First-principles data

Crystal & Symmetry & Functional & E$_{form}$ [eV/atom] & experiment \\
\hline
NaLaBe4N4 & P4/nbm & r²SCAN & -1.17 & - \\
CdI2-type MgBr$_2$ & - & r²SCAN+rVV10 & -1.71 & formation enthalpy -524 kJ/mol, or -1.81 eV/atom (CdI2 type) \\
Th$_3$GeO$_8$ & No. 121 & r²SCAN & -3.53 & - \\
Zr$_4$CsN$_5$ & No. 166 & r²SCAN+rVV10 & -1.70 & - \\
Al$_6$Th$_2$Tb & No. 191 & r²SCAN & -0.50 & - \\
Mg2Hf5Sn3B6 & R3m & r²SCAN & -0.67 & - \\
Be$_2$PI & No. 33 & r²SCAN & -0.34 & - \\
NbO$_2$I & No. 11 & r²SCAN+D4 & -2.24 & - \\
ThCs$_2$Cl$_6$ & No. 225 & r²SCAN+rVV10 & -2.54 & ThCs2Cl6 (P-3m1): formation enthalpy -508.7 kcal/mol (298 K, solution calorimetry) \\
Ag$_2$S & No. 63 & r²SCAN & -0.12 & Ag2S (alpha, orthorhombic, P21/c): formation enthalpy -32.59 kJ/mol (298 K) \\
Gd2Mo3O12 & Pba2 & r²SCAN & -2.69 & - \\
β-MgPd3 & Pm-3m & r²SCAN & -0.47 & - \\
Rh2P & Fm-3m & PBE & -0.77 & - \\
Co$_2$VTiAs$_2$ & No. 115 & r²SCAN & -0.61 & - \\
K2ZrO3 & P63/mcm & r²SCAN & -2.69 & - \\
defect chalcopyrite Ga$_2$ZnS$_4$ & - & HSE06+D3 & -0.89 & - \\
SrO & No. 194 & r²SCAN & -2.89 & SrO (Fm-3m): formation enthalpy -588.1 kJ/mol \\
Ir$_3$P$_2$ & No. 115 & r²SCAN & -0.37 & - \\
TaNbC2 & P4/mmm & r²SCAN & -0.66 & - \\
NaSrBi2O6 & Pmc21 & r²SCAN & -1.63 & - \\
ZnPbF$_6$ & No. 148 & optB86b-vdW & -2.13 & - \\
VMo2S4 & C2/m & r²SCAN & -0.98 & - \\
ThNiCuGe2 & I-4m2 & r²SCAN & -0.63 & - \\
Sc$_2$CCl$_2$ & No. 166 & r²SCAN+rVV10 & -1.88 & - \\